First-principles data

[hybrid DFT (HSE06)] rhombohedral EuSc(BO3)2 (space group R-3): computed band gap = 2.96 eV
[hybrid DFT (HSE06)] CsB9H14 (space group P-1): computed band gap = 4.72 eV
[hybrid DFT (HSE06)] monoclinic CsK2TcBr8 (space group P2/m): computed band gap = 0.77 eV
[hybrid DFT (HSE06)] rhombohedral Sr2Am(PO4)2 (space group R-3m): computed band gap = 2.17 eV
[hybrid DFT (HSE06)] trigonal Ag25Bi3O18 (space group P-3): computed band gap = 1.10 eV
[r²SCAN+U+rVV10] monoclinic TlCoIrCl6 (space group C2): computed band gap = 2.13 eV
[hybrid DFT (HSE06)] MnMoO4 (space group I-4): computed band gap = 4.32 eV
[hybrid DFT (HSE06)] BaSeO3 (space group Pnma): computed band gap = 5.45 eV
[hybrid DFT (HSE06)] tetragonal Cs2WOF5 (space group I4mm): computed band gap = 3.15 eV
[hybrid DFT (HSE06)] tetragonal NiCr2O4 (space group I41/amd): computed band gap = 3.22 eV; vs experimental value: NiCr2O4 (spinel, Fd-3m): optical gap 1.8 eV (ceramic, 298 K, direct-transition plot, UV-Vis absorption)
[hybrid DFT (HSE06)] cubic SrAmHfTiO6 (space group F-43m): computed band gap = 0.77 eV
[hybrid DFT (HSE06)] rhombohedral CsPtF6 (space group R-3m): computed band gap = 1.43 eV